Calculated properties

[RPBE ΔSCF on r2SCAN+rVV10 geometries] bare TiN(100), surface Ti atom (bonded to 5 N, and to Si of the adsorbate; level with the adsorbate-free surface's top heavy atom) beside the adsorbed product of the step SiMe2(NMe2)2 → SiMe2(NMe2)* + NMe2*, coverage 0.86 per nm² (remark: its lab check passed, but had no case like this; its calibration, in a metal, may not carry over; the product may have lower forms): core-level Ti 2p3/2 binding energy (from the Fermi level, calibrated to one measured line) = 454.74 eV
[r2SCAN ΔSCF on r2SCAN+rVV10 geometries] α-cristobalite SiO2(101) with 4.9 Q³ silanols/nm², C atom (in C7H13HfN2; bonded to H, 2 C and Hf; one of 5 alike) of the adsorbed product of the step O-Hf(C5H5)(NMe2)2* + NH3 → O-Hf(C5H5)(NH2)(NMe2)* + HNMe2 (earlier: HfCp(NMe2)3 binds at O-H and loses NMe2 as HNMe2), coverage 0.61 per nm² (remark: not checked against measurements; the product may have lower forms): core-level C 1s binding-energy shift (relative to C bonded to H, 2 C and Hf in gaseous HfCp(NMe2)3) = 0.63 eV, initial-state part of the C 1s shift (relative to C bonded to H, 2 C and Hf in gaseous HfCp(NMe2)3) = 1.06 eV, final-state (screening) part of the C 1s shift (relative to C bonded to H, 2 C and Hf in gaseous HfCp(NMe2)3) = -0.43 eV
[RPBE on r2SCAN geometries] Si(100)-(2×1), with one Cl on each dimer atom, recoil ejection of Cl from the surface, kick 50° from the outward normal at a random open azimuth to the Cl atom, which has 1 Cl-Si bond to the surface and is outermost, 1.18 nm² cell at 0 K (remark: the same calculation in r2SCAN missed its lab check on differences between elements' cohesive energies): frozen-atom removal energy (to take neutral Cl far away with every atom frozen) = 3.78 eV
[RPBE ΔSCF on r2SCAN+rVV10 geometries] adsorbate-free Cu(111), surface Cu atom (bonded to 9 Cu, and to P of the adsorbate; 0.1 Å above the adsorbate-free surface's top heavy atom) beside intact adsorbed PH3, coverage 1.14 per nm² (remark: its lab check passed, but had no case like this): core-level Cu 2p3/2 binding energy (from the Fermi level, calibrated to one measured line) = 933.18 eV, core-level Cu 2p3/2 binding-energy shift (relative to the substrate's own line) = 0.37 eV
[PW6B95-D3(BJ)//ωB97X-D3(BJ)] bimolecular gas-phase O-transfer step from CuCl + N2O to CuOCl + N2 (remark: the same calculation in ωB97M-V missed its lab check on transition metals' reaction enthalpies): reaction enthalpy at 298 K = -16.0 kJ/mol
[DFT-r2SCAN] beta-Si3N4 (P63/m), interstitial Pt, net spin 1 μB at charge +1 and 0 μB at charge 0 (remark: the carrier changes its orbital on the way; one vibration describes it poorly; from an extrapolated curve; such barriers missed their lab check, and real ones can be far lower): classical capture barrier from the configuration-coordinate curves (hole capture at charge 0) = 0.01 eV
[r2SCAN+rVV10] P4mm BaTiO3(001) ferroelectric capacitor with RuO2-terminated SrRuO3(001) top and bottom electrodes in short circuit, 17 cation planes thick, ending in BaO, at -2% biaxial strain, cubic perovskite SrRuO3 strained to fit the film, abrupt single-domain model, planes counted from the interface that the polarization points away from (remark: not checked against measurements): out-of-plane polar cation-anion offset in cation plane 13 = 0.13 Å, out-of-plane polar cation-anion offset in cation plane 14 = 0.15 Å, out-of-plane polar cation-anion offset in cation plane 15 = 0.13 Å, out-of-plane polar cation-anion offset in cation plane 16 = 0.14 Å, out-of-plane polar cation-anion offset in cation plane 17 = 0.15 Å
[transition-state theory with Eckart tunneling on PBE0-D3(BJ)//ωB97X-D3(BJ)] the gas-phase silylation MoF5 + SiH4 → Mo(SiH3)F4 + HF (remark: not checked against measurements): log10 of the rate constant in cm³ molecule⁻¹ s⁻¹ (100 °C, high-pressure limit) = -30.8, log10 of the rate constant in cm³ molecule⁻¹ s⁻¹ (200 °C, high-pressure limit) = -27.1, log10 of the rate constant in cm³ molecule⁻¹ s⁻¹ (300 °C, high-pressure limit) = -24.6, log10 of the rate constant in cm³ molecule⁻¹ s⁻¹ (400 °C, high-pressure limit) = -22.9
[r2SCAN+rVV10//rev-vdW-DF2] Si2(a) → 2 Si(a) over Ru(10-15) (remark: not checked against measurements; an adsorbate's atoms are at most weakly bonded to each other): reaction energy (each species adsorbed separately) = -0.32 eV
[harmonic transition-state theory on r2SCAN+rVV10//rev-vdW-DF2] the reaction Mo((CH3)3CN)2(N(CH3)2)2* → Mo((CH3)3CN)(N(CH3)2)2* + (CH3)3CN* on Si-terminated hexagonal MoSi2(10-11) (remark: the same calculation in rev-vdW-DF2 missed its lab check on barriers; the saddle has no imaginary mode on a rigid slab): log10 of the forward rate constant in s⁻¹ (200 °C) = 8.4, log10 of the forward rate constant in s⁻¹ (300 °C) = 9.1, log10 of the forward rate constant in s⁻¹ (400 °C) = 9.6, log10 of the backward rate constant in s⁻¹ (300 °C, per site at unit coverages) = -6.0, log10 of the reaction probability per collision from the gas (300 °C) = 0.0
[DFT-HSE06] 4H-silicon carbide, carbon divacancy (VC–VC), on the hexagonal site of C and the quasi-cubic site of C, net spin 0 μB at charge +2 and 1 μB at charge +1: mass-weighted displacement ΔQ between the charge states (+2/+1) = 1.51 amu^½ Å, largest displacement of an atom between the charge states (+2/+1) = 0.18 Å
[RPBE//rev-vdW-DF2] the reaction MoH2(Cp)* → MoH2* + (Cp)* on Mo(321) (remark: this method puts whole depositions too far uphill): reaction energy (each species adsorbed separately) = -0.70 eV
[DFT-PBEsol] monoclinic (P21/c) HfO2 with Al on 12.5% of the cation sites, Si on 6.25% of the cation sites and compensating vacancies on 3.12% of the O sites, stress-free, one quasi-random Hf26Al4Si2O62 cell (remark: not checked against measurements): mean optical permittivity = 4.61
[DFT-r2SCAN] (212) twin boundary of C11b-structured WSi2: shortest Si-Si distance = 2.35 Å, shortest Si-W distance = 2.45 Å, shortest W-W distance = 2.75 Å
[transition-state theory on r2SCAN+rVV10] W(110) with 5.3 Cl per nm² on its terrace, etch step *WCl3 + *Cl → WCl4(g) (the W is an adatom, and takes Cl from the terrace), 1.13 nm² cell (remark: not checked against measurements; the products lie above the transition state): log10 of the rate constant of crossing the barrier in s⁻¹ (from the start of the path, 25 °C) = 1.1, log10 of the rate constant of crossing the barrier in s⁻¹ (from the start of the path, 250 °C) = 6.0, log10 of the rate constant of crossing the barrier in s⁻¹ (from the start of the path, 600 °C) = 8.6
[LAK on r2SCAN geometries] InGaZnO4 in the amorphous phase, Zn atom (bonded to 4 O; 3.48 Å from the defect) at an O vacancy holding one H (charge -1; as H on metal; the missing O was bonded to 1 In and 3 Zn; nearest metals Zn at 1.7 Å, Zn at 1.9 Å, Zn at 2.6 Å, In at 3.1 Å and Ga at 3.3 Å) (remark: such values missed their lab check; a learned potential made the glass; metals trap two of the electrons, and in HSE06 such forms are almost never as stable as charge +1): quadrupole coupling C_Q of ⁶⁷Zn = 20.4 MHz